DFT results

At the PBEsol on HSE06 geometries level, the W_Hf–Va_Hf center in ordered Hf0.5Zr0.5O2 (Pc, no. 7) (polar orthorhombic phase, Hf and Zr in alternate (001) planes, charge -3, spin 1/2, about C1 symmetry, nucleus: Zr with 7 O at 1.94 to 2.46 Å, 3.87 Å from the atom with the most spin) (remark: hardly checked against measurements for such a metal; the isotropic part lacks core polarization) shows a ⁹¹Zr anisotropic hyperfine coupling constant b (A∥ = a + 2b) of -0.73 MHz.